Computed values

SnP2S6 in R3, two-dimensional crystal, N = 2 layers by optB88-vdW -> VBM depth below vacuum 6.16 eV
Mg2SSe (11-20) in R3m, slab thickness = 4.1 Å by DFT (PBE) -> VBM depth below vacuum 6.09 eV
β-Si3N4 (0001), slab thickness = 5.8 Å by RPBE -> VBM depth below vacuum 5.98 eV
CuPt-ordered InGaAs2 (11-20), slab thickness = 8.3 Å by DFT (PBE) -> VBM depth below vacuum 4.86 eV